| crystal | system | functional | calculated band gap [eV] | measured |
|---|---|---|---|---|
| hcp Au | (11-20)-oriented surface, 8.5 Å thick | HSE06 | 0.0 | bulk Au (phase not stated): band gap 0 eV (a metal, no gap) |